Simulation summary

Q: What does r²SCAN give for the point defect Ag<sub>Zn</sub> in LiNbO3-type ZnTiO<sub>3</sub> (space group R3c) (doped with 12.5% silver)?
A: The unit cell dimension a is 5.113 angstrom, the unit-cell edge length c is 13.79 angstrom, the average of the 6 shortest interatomic distances from the doping site is 2.263 angstrom and the change in average atomic volume is 1.493 %.

Task: estimate the r²SCAN result for the point defect F<sub>N</sub> (site 4 of 4) in HfZr<sub>7</sub>N<sub>8</sub> (space group C2/m) (1 of 24 replaced).
Answer: unit cell dimension a 5.626 angstrom, cell length b 3.247 angstrom, unit-cell edge length c 21.29 angstrom, average of the 6 shortest interatomic distances from the doping site 2.492 angstrom and change in average atomic volume 0.855 %